Simulation summary

At the r2SCAN level, Sc<sub>6</sub>Zn<sub>2</sub>N in R-3 shows a magnetization M of 0.0 μB/atom. At the r2SCAN level, NaYC3 in Pmmn shows a magnetization M of 0.0 μB/atom. According to r2SCAN, Sr2PbTiO6 in P21/c has a magnetization M of 0.0 μB/atom. According to r2SCAN+U, LiFeSi<sub>2</sub>O<sub>6</sub> in P4<sub>3</sub> has a magnetization M of 0.0 μB/atom. At the r2SCAN+rVV10 level, Cd<sub>9</sub>O<sub>2</sub>S<sub>7</sub> in P-4m2 shows a magnetization M of 0.0 μB/atom. According to r2SCAN, ErIrB<sub>4</sub> in Pbam (remark: 4f moments left out) has a magnetization M of 0.0 μB/atom. At the r2SCAN level, Nb2WB2 in P4/mbm shows a magnetization M of 0.0 μB/atom. According to r2SCAN, Ti<sub>2</sub>ReCo<sub>2</sub>Be in P4/mmm has a magnetization M of 0.0 μB/atom. At the r2SCAN+rVV10 level, InS in Fm-3m shows a magnetization M of 0.0 μB/atom. At the r2SCAN level, TiIr<sub>3</sub>Al<sub>2</sub> in P4/mmm shows a magnetization M of 0.0 μB/atom. According to r2SCAN, Hf<sub>6</sub>CoGeSb in P-6 has a magnetization M of 0.0 μB/atom. According to r2SCAN, orthorhombic nickel monosilicide in Pnma has a magnetization M of 0.0 μB/atom. At the r2SCAN level, InAlN<sub>2</sub> in Pna2<sub>1</sub> shows a magnetization M of 0.0 μB/atom. At the r2SCAN level, PtSn3O8 in P2/m shows a magnetization M of 0.0 μB/atom. According to r2SCAN, HfZr3Si8 in Pmm2 has a magnetization M of 0.0 μB/atom. At the r2SCAN level, Zn2Mn3Cr4GeSe3S5 in P31m shows a magnetization M of 1.6 μB/atom. At the r2SCAN level, Sc<sub>2</sub>TiV<sub>5</sub>Mo<sub>4</sub>B<sub>8</sub>C<sub>4</sub> in Cmmm shows a magnetization M of 0.0 μB/atom. At the r2SCAN+rVV10 level, Ba<sub>4</sub>PdN<sub>2</sub>Br in R-3m shows a magnetization M of 0.0 μB/atom. At the r2SCAN level, Tl3W4O12 in Im-3m shows a magnetization M of 0.0 μB/atom. According to r2SCAN, HfRu2PtIn2 in P4/mmm has a magnetization M of 0.0 μB/atom. According to r2SCAN, BiScHf2O8 in Imm2 has a magnetization M of 0.0 μB/atom. At the r2SCAN level, BeGa<sub>2</sub>SnP<sub>4</sub> in I-4 shows a magnetization M of 0.0 μB/atom. According to r2SCAN, B1 scandium antimonide has a magnetization M of 0.0 μB/atom. At the r2SCAN+U level, YCuO<sub>3</sub> in Pbcm shows a magnetization M of 0.0 μB/atom.